Q: What does DFT-PBEsol give for a two-dimensional (2D) nanosheet of VSnS4 (in the NbSnS4 lattice)?
A: The magnetic moment is 0.11 μ_B/atom.

Task: estimate the DFT (r2SCAN) result for SmAgGa3 in I-4m2.
Answer: magnetic moment 1.16 μ_B/atom

Q: What does DFT (LDA) give for RhNiCu in Fmm2 (remark: doubtful)?
A: The magnetic moment is 0.31 μ_B/atom.

Task: estimate the DFT-PBEsol result for Ta4Mo2RuCo in R-3m, no. 166 (+1% biaxial strain parallel to (0001)).
Answer: magnetic moment 0.14 μ_B/atom

Task: estimate the DFT-PBEsol result for MoReTe4 in P-6m2, no. 187 (pressure: 4.5 GPa).
Answer: magnetic moment 0.00 μ_B/atom

Q: What does DFT-PBE give for Co2Pd in P-3m1, no. 164 (+1.5% biaxial strain parallel to (0001))?
A: The magnetic moment is 1.25 μ_B/atom.

Q: What does DFT (r2SCAN) give for ScAu2FeO4 in C2/m (+0.5% biaxial strain in the (001) plane)?
A: The magnetic moment is 0.00 μ_B/atom.

Q: What does DFT-PBE give for Fe3Pt6Ni2Ag in C2/m, no. 12 (-2.4% biaxial strain parallel to (010))?
A: The magnetic moment is 1.11 μ_B/atom.

Q: What does DFT-PBEsol give for Ba2CuCl4I2 in I4/mmm, no. 139?
A: The magnetic moment is 0.01 μ_B/atom.

Task: estimate the DFT-PBEsol result for PtPd4CoSi3 in Pm, no. 6 ([001]–[010] shear strain: +4.5%).
Answer: magnetic moment 0.08 μ_B/atom

Task: estimate the revTPSS result for Ca2CrReO6 in Fm-3m, no. 225 (remark: doubtful).
Answer: magnetic moment 0.10 μ_B/atom

Q: What does DFT-PBE give for NiI2 in C2/m, no. 12 (-0.8% strain applied along the [100] axis)?
A: The magnetic moment is 0.00 μ_B/atom.

Task: estimate the DFT-PBEsol result for layered perovskite K2MnF4.
Answer: magnetic moment 0.00 μ_B/atom

Task: estimate the BLYP result for NiWO4 in P2/c, no. 13 (ε = +2.4% along [100], all other strain components zero).
Answer: magnetic moment 0.33 μ_B/atom

Q: What does MS2 give for NaLaRu2O6 in P4/mmm, no. 123?
A: The magnetic moment is 0.36 μ_B/atom.

Q: What does DFT (r2SCAN) give for Mn3FePd3Ni in Imm2, no. 44 (-1.5% strain applied along the [100] axis) (remark: not the ground state)?
A: The magnetic moment is 2.12 μ_B/atom.